Simulation summary

According to AM05, a two-dimensional structure of ReW2S6 has a density of states within about 0.2 eV of the Fermi level of 0.495 states/eV per atom.
According to rSCAN, TiTa2Nb2Ru5 (space group P4/mmm) (+3% biaxial strain in the (001) plane) has a density of states within about 0.2 eV of the Fermi level of 1.189 states/eV per atom.
According to LDA, CdI2-type PtSe2 has a density of states within about 0.2 eV of the Fermi level of 0.266 states/eV per atom.
At the GGA-PBEsol level, FeMnBi2O6 (space group R3) shows a density of states within about 0.2 eV of the Fermi level of 0.386 states/eV per atom, a spin polarisation near the Fermi level of -100 % and a largest spin moment on one atom of 3.481 μB.
At the r2SCAN+rVV10 level, Cr2SbP2 (space group P6_3/mmc) shows a density of states within about 0.2 eV of the Fermi level of 0.897 states/eV per atom.
According to PW91, TiN has a density of states within about 0.2 eV of the Fermi level of 0.424 states/eV per atom and a mean Fermi velocity of 7.031 10⁵ m/s.
At the vdW-DF-cx level, β-brass (ZnCu) shows a density of states within about 0.2 eV of the Fermi level of 0.239 states/eV per atom and a mean Fermi velocity of 13.10 10⁵ m/s.
According to GGA-PBE, Ti3CN2 (space group P-3m1) (+4.5% shear deformation between [0001] and [11-20]) has a density of states within about 0.2 eV of the Fermi level of 0.387 states/eV per atom, an energy relative to the unstrained cell of 12.38 meV/atom and a shear stress of 9.001 GPa.
At the LDA level, Pd3Ni3GeSi2 (space group Pm) (+1.5% uniaxial strain along [100]) shows a density of states within about 0.2 eV of the Fermi level of 0.248 states/eV per atom.
At the AM05 level, TiZrHfN3 (space group Imm2) (uniaxial [100] strain of -1.5%) shows a density of states within about 0.2 eV of the Fermi level of 0.373 states/eV per atom.
According to rSCAN, ordered CdSe0.5Te0.5 (space group R-3m) has a density of states within about 0.2 eV of the Fermi level of 0.225 states/eV per atom and a mean Fermi velocity of 4.504 10⁵ m/s.
At the GGA-PBEsol level, MnP-type RhGe (uniaxial [100] strain of +0.8%) shows a density of states within about 0.2 eV of the Fermi level of 0.429 states/eV per atom, an energy relative to the unstrained cell of 0.502 meV/atom and a uniaxial stress, positive in tension of 1.571 GPa.
According to GGA-PBEsol, Fe2PtPd (space group I4/mmm) has a density of states within about 0.2 eV of the Fermi level of 0.638 states/eV per atom, a mean Fermi velocity of 4.433 10⁵ m/s, a spin polarisation near the Fermi level of -44.55 % and a largest spin moment on one atom of 2.872 μB.
At the LDA level, TiWSe4 (space group P-6m2) shows a density of states within about 0.2 eV of the Fermi level of 0.271 states/eV per atom.
At the TPSS level, RuS2 (space group P42/mnm) shows a density of states within about 0.2 eV of the Fermi level of 0.358 states/eV per atom.
According to LDA+SOC, ordered TiS1.5Te0.5 (space group P3m1) ((0001) biaxial strain, ε = +2%) has a density of states within about 0.2 eV of the Fermi level of 0.667 states/eV per atom.